Simulation summary

[DFT-r2SCAN] tetragonal potassium borohydride: effective mass of electrons = 0.66 m0
[r2SCAN+rVV10] C10H22O4 in P21/c: effective mass of electrons = 3.50 m0
[DFT-r2SCAN] ScAlTeO6 in P-31c: effective mass of electrons = 1.20 m0
[DFT-r2SCAN] lead titanate in R-3: effective mass of electrons = 1.10 m0
[r2SCAN+U] Ag2Ni2TeO6 in C2/m: effective mass of electrons = 0.32 m0
[r2SCAN+rVV10] Rb2Na2GeS4 in C2/c: effective mass of electrons = 0.42 m0
[r2SCAN+rVV10] CsBiSe2 in R-3m: effective mass of electrons = 0.22 m0
[DFT-r2SCAN] NaPtIO6 in P-31c: effective mass of electrons = 3.00 m0
[r2SCAN+rVV10] Sr4SbS2 in Cmcm: effective mass of electrons = 0.39 m0
[r2SCAN+rVV10] vacancy-ordered double perovskite rubidium hexachlorozirconate in Fm-3m: effective mass of electrons = 2.30 m0
[r2SCAN+rVV10] KAgZnBr4 in P21/m: effective mass of electrons = 0.33 m0
[r2SCAN+rVV10] BaAgScTe3 in Cmcm: effective mass of electrons = 0.72 m0
[DFT-r2SCAN] Li5AlS4 in Pmmn: effective mass of electrons = 0.46 m0
[r2SCAN+U] AgMnO2 in C2/m: effective mass of electrons = 1.00 m0
[r2SCAN+U+rVV10] Sr2MnBr6 in P21/c: effective mass of electrons = 4.60 m0
[DFT-r2SCAN] Cs2Tl3F5 in C2/m: effective mass of electrons = 0.62 m0
[r2SCAN+rVV10] SrCa2Sb2 in P-3m1: effective mass of electrons = 0.66 m0
[DFT-r2SCAN] BaSnTeO6 in P-31c: effective mass of electrons = 0.47 m0
[r2SCAN+rVV10] C8H10O4 in P21/c: effective mass of electrons = 2.70 m0
[DFT-r2SCAN] Cs2Hf2O5 in C2/m: effective mass of electrons = 0.45 m0
[r2SCAN+rVV10] K2Zn2Te2S in C2/m: effective mass of electrons = 0.34 m0
[DFT-r2SCAN] Eu3BiO7 in P-1: effective mass of electrons = 18.00 m0
[r2SCAN+rVV10] CsAuPSeS2 in C2/m: effective mass of electrons = 0.46 m0
[r2SCAN+U] K2Mn(SO4)F3 in P21/c: effective mass of electrons = 28.00 m0
[DFT-r2SCAN] GdGaGe2O7 in P21/c: effective mass of electrons = 0.37 m0
[DFT-r2SCAN] LuTiO3Cl in C2/m: effective mass of electrons = 5.90 m0
[r2SCAN+rVV10] RbCuRuCl6 in C2: effective mass of electrons = 18.00 m0
[DFT-r2SCAN] Ho(IO3)3 in P21/c: effective mass of electrons = 2.20 m0
[r2SCAN+rVV10] CsLiPtBr6 in P312: effective mass of electrons = 5.30 m0
[DFT-r2SCAN] CdZn2O3 in Cc: effective mass of electrons = 0.14 m0
[r2SCAN+rVV10] FrNbOBr4 in C2: effective mass of electrons = 2.90 m0
[DFT-r2SCAN] SrBi7Ti6O24 in P1: effective mass of electrons = 2.70 m0